Computed values

Sr2Pt4Zn3In [P-4m2, #115]; r2SCAN; permittivity at 633 nm (ε1): -9.5; permittivity at 633 nm (ε2): 16
Sc5PdCu4 [P4/mmm, #123]; r2SCAN; permittivity at 633 nm (ε1): -3.5; permittivity at 633 nm (ε2): 6.6
YScIn2Te4 [P2/m, #10]; r2SCAN+rVV10; permittivity at 633 nm (ε1): 18; permittivity at 633 nm (ε2): 5.2
MnAlGe [Cm, #8]; r2SCAN; permittivity at 633 nm (ε1): 6.3; permittivity at 633 nm (ε2): 25